Simulation summary

Task: estimate the HSE06 result for SrLa3Co2Ti2O12 [C222].
Answer: maximum absolute local magnetic moment on Co (atomic-sphere integration) 2.88 μB and maximum absolute local magnetic moment on O (atomic-sphere integration) 0.10 μB

Task: estimate the HSE06 result for CaV(BO3)2 [P-1].
Answer: maximum absolute local magnetic moment on V (atomic-sphere integration) 0.81 μB